Calculated properties

| Crystal | Symmetry | System | Theory | Remark | Result |
|---|---|---|---|---|---|
| orthorhombic AuBa3I5 | Pnma | - | r2SCAN+rVV10 | - | ρ 5.80 g/cm³; E_coh 3.80 eV atom⁻¹ |
| monoclinic ZnNi10V3 | C2/m | (001) facet | RPBE | - | adsorption energy of atomic carbon at the GGA-RPBE level 1.76 eV; E_ads of OH (RPBE) -0.06 eV; RPBE ΔΔE_ads (C − OH) 1.82 eV |
| monoclinic HfRbAsS | P21/c | - | r2SCAN | - | formation energy E_f of the most favorable swap defect between two different elements 4.41 eV |
| SnGeSi2 | I-42d | (116) surface | r2SCAN | may be polar | specific surface energy 1.13 J/m2 |
| gamma-Ge3N4 | Fd-3m | - | r2SCAN (on a learned potential's structures, which DFT didn't relax again where its forces were small, with any size correction from that potential's own relaxations) | here with no correction for the supercell's size | interstitial Cu migration barrier along the lowest-energy path 1.01 eV |
| Sr9Lu3ScGa2O18 | P-3c1 | - | r2SCAN | - | formation energy per atom -3.14 eV atom⁻¹ |
| TlCu9MgMnSb4S13 | C2 | - | HSE06 | - | magnetic moment per atom 0.17 Bohr magnetons per atom |
| tetragonal Al2Cu2TiSi3P8 | P-4 | - | r2SCAN | - | magnetic moment per atom 0.00 Bohr magnetons per atom |
| Al12O17 | P63/mmc | - | r2SCAN | - | magnetic moment per atom 0.00 Bohr magnetons per atom |
| rhombohedral BiRb2SbTe4 | R-3m | - | r2SCAN+rVV10 | - | atomic volume 37.5 Å^3/atom |
| hexagonal Zr2CO | P63/mmc | - | r2SCAN | - | calculated band-gap energy 0.00 eV |
| triclinic MoTa3PtBi11O28 | P1 | - | r2SCAN | - | formation energy per atom -1.77 eV atom⁻¹ |
| rhombohedral Hf2Ca2N3 | R-3m | - | r2SCAN | - | ρ 7.46 g/cm³; decomposition energy (negative if stable) 73 meV per atom; E_coh 6.02 eV atom⁻¹; N(EF) 0.30 per eV per atom |
| hexagonal Ga3BeTa2Zr3 | P63/mcm | (21-30) facet | PBEsol | - | work function 4.43 eV |
| CoCuZnGa | F-43m | (210) surface | r2SCAN | - | work function 4.46 eV |
| tetragonal BeCN2 | I-4m2 | - | r2SCAN | - | atomic volume 9.4 Å^3/atom |